HSE06 hybrid DFT gives In3B2NAs4 (space group Imm2) a computed band gap of 0.0 eV.
HISS predicts that C14H10Cl4FeO2S7 (space group P-1) has a computed band gap of 0.6 eV.